trigonal Ti<sub>2</sub>TaC<sub>2</sub>N (P-3m1) by OFR2 → near-Fermi-level density of states (DOS, window half-width ≈ 0.4 eV) 0.353 states/eV per atom
Zr<sub>3</sub>AlC<sub>2</sub> MAX phase, substitutional germanium impurity at the carbon site, 25% Ge doping by DFT (LDA) → near-Fermi-level density of states (DOS, window half-width ≈ 0.4 eV) 0.453 states/eV per atom